Calculated properties

Q: What does r2SCAN give for IrAsTe (P213, #198) (T = 300 K)?
A: The κ_ph is 20 W/m·K, the isotopically pure lattice thermal conductivity is 21 W/m·K, the phonon thermal conductivity for a grain size of 100 nm is 9.4 W/m·K, the thermal diffusivity of the lattice is 10 mm²/s, the volumetric heat capacity at constant volume is 1.95 MJ/(m³ K) and the heat-capacity-weighted anharmonic phonon linewidth as a percentage of frequency is 0.21.

Q: What does r2SCAN+rVV10 give for stannite-type Cu2CdGeTe4?
A: The phonon band center is 124 cm⁻¹, the Debye temperature θ_D from the average phonon frequency is 237 K, the largest gap in the vibrational density of states (VDOS) is 29 cm⁻¹, the ZPE is 23.0 meV per atom and the c_v at 298 K is 0.234 J/g·K.

Q: What does r2SCAN and HSE06 give for MgAu(SeO3)2 (C2/m)?
A: The highest polar LO phonon frequency is 959 cm⁻¹.

Task: estimate the r2SCAN result for half-Heusler MgCuSb (F-43m, #216) (remark: without LO-TO splitting).
Answer: highest Γ-point phonon frequency 214 cm⁻¹